formula, symmetry, method, result, measured
Li1 N3 Ti2, #63, r2SCAN, density 3.60 g/cc; cohesive energy 5.79 eV/atom, -
Cu2 F6 Sr1, #15, r2SCAN, density 4.60 g/cc; ΔE vs. competing phases 9 meV/atom; cohesive energy 4.29 eV/atom, -
B2 Ga1 Pt2, #2, r2SCAN, density 13.26 g/cc; ΔE vs. competing phases 181 meV/atom; cohesive energy 5.51 eV/atom; electronic density of states at the Fermi level N(E_F) 0.28 per eV per atom, -
Co5 Pd3, #166, r2SCAN, density 10.14 g/cc; ΔE vs. competing phases 91 meV/atom; cohesive energy 4.41 eV/atom; electronic density of states at the Fermi level N(E_F) 0.81 per eV per atom, -
Sn1 Ta1, #62, r2SCAN, density 11.64 g/cc; ΔE vs. competing phases 246 meV/atom; cohesive energy 5.42 eV/atom; electronic density of states at the Fermi level N(E_F) 0.50 per eV per atom, -
O8 Ti3 V1, #21, r2SCAN+U, density 3.90 g/cc; ΔE vs. competing phases 109 meV/atom, -
C2 N4 Zr1, #161, r2SCAN+rVV10, density 4.42 g/cc; ΔE vs. competing phases 67 meV/atom; cohesive energy 6.41 eV/atom, -
C1 Cu1, #166, r2SCAN+rVV10, density 6.21 g/cc; ΔE vs. competing phases 40 meV/atom; cohesive energy 5.88 eV/atom; electronic density of states at the Fermi level N(E_F) 0.15 per eV per atom, "C1 Cu1 (face-centered tetragonal, CaC2-like): density 4.62 g/cm³ (pycnometry)"
MgZrSe3, R-3, r2SCAN+rVV10, density 4.88 g/cc; ΔE vs. competing phases 57 meV/atom; cohesive energy 4.65 eV/atom, -
In1 Mo1 V2, #225, r2SCAN, density 8.06 g/cc; ΔE vs. competing phases 172 meV/atom; cohesive energy 4.28 eV/atom; electronic density of states at the Fermi level N(E_F) 0.48 per eV per atom, -
Ag1 Sb1 Te1, #13, r2SCAN+rVV10, density 6.47 g/cc; cohesive energy 2.83 eV/atom; electronic density of states at the Fermi level N(E_F) 0.003 per eV per atom, -
Al2 Ge1 Se6 Zn1, #9, r2SCAN+rVV10, density 4.14 g/cc; ΔE vs. competing phases 70 meV/atom; cohesive energy 3.65 eV/atom, -
Al1 Mg1 O4 V1, #74, r2SCAN, density 3.92 g/cc; ΔE vs. competing phases 22 meV/atom; cohesive energy 6.04 eV/atom, -
Bi2 O4 V1, #139, r2SCAN+U+rVV10, density 8.64 g/cc; ΔE vs. competing phases 303 meV/atom; electronic density of states at the Fermi level N(E_F) 0.31 per eV per atom, -
Ge1 Te4 Y2, #74, r2SCAN+rVV10, density 5.62 g/cc; ΔE vs. competing phases 79 meV/atom; cohesive energy 4.40 eV/atom, -
F7 La1 Ru1, #14, r2SCAN+rVV10, density 5.00 g/cc; ΔE vs. competing phases 3 meV/atom; cohesive energy 5.01 eV/atom, -
Hg4 Ni1 Pd5, #83, r2SCAN, density 13.93 g/cc; ΔE vs. competing phases 51 meV/atom; cohesive energy 2.85 eV/atom; electronic density of states at the Fermi level N(E_F) 0.38 per eV per atom, -
Mn3 Ti1 V1 Zr1, #160, r2SCAN, density 6.27 g/cc; ΔE vs. competing phases 0 meV/atom; cohesive energy 4.29 eV/atom; electronic density of states at the Fermi level N(E_F) 0.54 per eV per atom, -
W2MoO7, P-1, r2SCAN+U+rVV10, density 8.16 g/cc; ΔE vs. competing phases 43 meV/atom, -
germanium monoselenide, #166, r2SCAN+rVV10, density 5.30 g/cc; cohesive energy 3.62 eV/atom, "GeSe (Pnma): density 5.6 g/cm³, cohesive energy 642 kJ/mol (heats of formation)"
bismuth antimonide, #12, r2SCAN+rVV10, density 8.18 g/cc; ΔE vs. competing phases 48 meV/atom; cohesive energy 2.64 eV/atom; electronic density of states at the Fermi level N(E_F) 0.12 per eV per atom, "BiSb (R-3m): density 8.392 g/cm³ (284.15 K, specific gravity of Bi-Sb alloy)"
As1 Sc3 Se6, #22, r2SCAN+rVV10, density 4.67 g/cc; cohesive energy 4.69 eV/atom, -
Mo1 N4 Sc2, #194, r2SCAN, density 5.38 g/cc; ΔE vs. competing phases 333 meV/atom; cohesive energy 5.80 eV/atom; electronic density of states at the Fermi level N(E_F) 0.24 per eV per atom, -
Cu1 H6 Ra1 Rh1, #149, r2SCAN, density 6.11 g/cc; cohesive energy 3.07 eV/atom, -